First-principles data

Pca2₁ HfO₂ with 3.12% Sr on cation sites, compensated by vacancies on 1.56% of O sites, in-plane cell vectors of the polar phase's (001) plane scaled by +3% biaxial strain, own orientation of lowest energy, one special quasi-random Hf₃₁SrO₆₃ cell | r2SCAN+rVV10 | CN_eff(Sr) 6.2 | average length of bonds to Sr 2.458 Å | CN_eff(Hf) 6.4 | average length of bonds to Hf 2.134 Å | CN_eff(O) 3.2 | average length of bonds to O 2.137 Å